Computed values

* Mn4CrO8 (space group Cm): r²SCAN+U largest atomic moment 3.98 μB, magnetisation 0.00 T, lead of parallel spins over the best other order -5 meV per magnetic atom
* Cu2TcO4Cl3 (space group P2_1): r²SCAN largest atomic moment 0.52 μB, magnetisation 0.00 T, lead of parallel spins over the best other order -89 meV per magnetic atom
* LiMnGaF6 (space group P4_2nm): r²SCAN+U (remark: the magnetic order is undecided) largest atomic moment 4.25 μB, magnetisation 0.57 T, lead of parallel spins over the best other order 0.0 meV per magnetic atom
* CuVBr4 (space group Cmcm): r²SCAN+rVV10 (remark: the magnetic order is undecided) largest atomic moment 1.95 μB, magnetisation 0.16 T, size of the spin polarisation at Fermi level 100 %, lead of parallel spins over the best other order 3 meV per magnetic atom
* NiAs-type CrTe (space group P63/mmc): GGA-PBE largest atomic moment 3.64 μB, size of the spin polarisation at Fermi level 38 %, lead of parallel spins over the best other order 14.3 meV per magnetic atom [expt.: ordered moment = 2.45 μB (NiAs type, for Cr)]
* Ca2TaMoO6 (space group P2_1/m): r²SCAN+U largest atomic moment 1.61 μB, magnetisation 0.00 T, lead of parallel spins over the best other order -53 meV per magnetic atom
* MnAlSb2O6 (space group P-1): r²SCAN+rVV10 largest atomic moment 3.20 μB, magnetisation 0.00 T, lead of parallel spins over the best other order -26 meV per magnetic atom
* Bi3Ni2TaO9 (space group P-3m1): r²SCAN+U largest atomic moment 1.64 μB, magnetisation 0.00 T, lead of parallel spins over the best other order -69 meV per magnetic atom
* LaCoO3 (space group Pnma): r²SCAN+U largest atomic moment 2.90 μB, magnetisation 0.00 T, lead of parallel spins over the best other order -15.4 meV per magnetic atom [expt.: LaCoO3 (phase not stated): saturation moment per atom = 0.14 μB (film, 10 K, epitaxially strained on LSAT(111))]
* FeCoP (space group P-62m): r²SCAN (remark: the magnetic order is undecided) largest atomic moment 2.24 μB, magnetisation 0.80 T, size of the spin polarisation at Fermi level 54 %, lead of parallel spins over the best other order 4 meV per magnetic atom
* MgMn4CoNi4 (space group P4/m): r²SCAN largest atomic moment 3.57 μB, magnetisation 1.78 T, size of the spin polarisation at Fermi level 99 %
* CaO6 (space group C2/m): r²SCAN largest atomic moment 0.29 μB, magnetisation 0.00 T, lead of parallel spins over the best other order -6.7 meV per magnetic atom
* Y2FeO5 (space group C2): r²SCAN+U (remark: the magnetic order is undecided) largest atomic moment 3.93 μB, magnetisation 0.00 T, lead of parallel spins over the best other order -26 meV per magnetic atom
* K2CuFeF6 (space group Fm-3m): r²SCAN largest atomic moment 3.88 μB, magnetisation 0.00 T, lead of parallel spins over the best other order -8 meV per magnetic atom
* Sr3MgCoO6 (space group R-3c): r²SCAN+U (remark: the magnetic order is undecided) largest atomic moment 3.10 μB, magnetisation 0.40 T, lead of parallel spins over the best other order 0.0 meV per magnetic atom
* SrRuO4 (space group I4_1/a): r²SCAN largest atomic moment 0.80 μB, magnetisation 0.00 T, lead of parallel spins over the best other order -9 meV per magnetic atom
* RbPdCrF6 (space group P42/mmc): r²SCAN+U largest atomic moment 2.48 μB, magnetisation 0.42 T, lead of parallel spins over the best other order 20.8 meV per magnetic atom
* Pb4CuO5 (space group P422): r²SCAN largest atomic moment 0.55 μB, magnetisation 0.00 T, lead of parallel spins over the best other order -81 meV per magnetic atom
* MnCrI5 (space group P-1): r²SCAN+U+rVV10 largest atomic moment 4.52 μB, magnetisation 0.40 T, lead of parallel spins over the best other order 7 meV per magnetic atom
* Ba2Mn2BiAs3 (space group Imm2): r²SCAN largest atomic moment 4.03 μB, lead of parallel spins over the best other order -399.5 meV per magnetic atom
* thorium sesquisulfide (space group Pnma): r²SCAN (remark: the magnetic order is undecided) largest atomic moment 0.06 μB, magnetisation 0.03 T, size of the spin polarisation at Fermi level 22 %, lead of parallel spins over the best other order 2 meV per magnetic atom
* Na5Mo3S8 (space group R3m): r²SCAN largest atomic moment 0.23 μB, magnetisation 0.00 T, lead of parallel spins over the best other order -0.6 meV per magnetic atom
* PbFeO(BO3) (space group Pnma): r²SCAN+U largest atomic moment 3.95 μB, magnetisation 0.00 T, lead of parallel spins over the best other order -39 meV per magnetic atom
* Co2MoGa (space group Fm-3m): r²SCAN largest atomic moment 1.33 μB, magnetisation 0.69 T, size of the spin polarisation at Fermi level 97 %, lead of parallel spins over the best other order 115 meV per magnetic atom